DFT results

| Compound | Symmetry | Method | Average volume per atom [A^3/atom] |
|---|---|---|---|
| CdGa₄Bi₄S | R3m, rhombohedral | r²SCAN+rVV10 | 30.2 |
| RbMgP | P4/nmm, tetragonal | r²SCAN+rVV10 | 26.3 |
| WRh₄Ir₂ | C2/m, monoclinic | r2SCAN | 14.1 |
| C₁₈H₁₇BrOTi | P1̄, triclinic | r²SCAN+rVV10 | 9.8 |
| EuRuB₄ | Pbam, orthorhombic | r2SCAN | 10.4 |
| elpasolite-type Cs₂AgInF₆ | - | r2SCAN | 18.6 |
| TaRu₆Ga₅ | Cmmm, orthorhombic | r2SCAN | 13.8 |
| Zn2SnSb3 | Cc | r²SCAN+rVV10 | 29.6 |